When a single H2S molecule on freestanding graphene with a pore formed by removing one six-carbon ring and substituting O for the 6 edge atoms (at the top of the permeation barrier) is calculated with r2SCAN+rVV10, the longest S-H bond length in the molecule is 1.320 Å, the in-plane dilation Δr of the opening, as the mean displacement of the closest atoms away from the guest is 0.05 angstrom, the maximum atomic displacement Δr_max within the membrane is 0.08 angstrom, the deformation energy E_def of the sheet is 0.11 eV and the total magnetization is 0.00 μ_B.